Simulation summary

| formula | symmetry | case | functional | remark | result |
|---|---|---|---|---|---|
| As2 Co1 W1 | P63/mmc, #194 | - | DFT-HSE06 | without LO-TO splitting | highest optical phonon frequency at Γ 288 1/cm |
| Cd3Zn3Se5Te | P3m1 | -0.8% biaxial strain in the (0001) plane | DFT-PBEsol | doubtful: two programs disagree under PBEsol | hole effective mass m_h* harmonically averaged over directions 0.202 m_e |
| C1 S2 | P42/mnm, #136 | under 1.5 GPa | DFT (LDA) | - | lowest q = 0 optical phonon frequency ν_opt (minus sign if imaginary) 78.69 1/cm |
| Pb7Se3Te4 | R-3m | +1.6% uniaxial strain along [0001], other dimensions held | DFT-PBEsol | - | electron effective mass 0.12 m_e |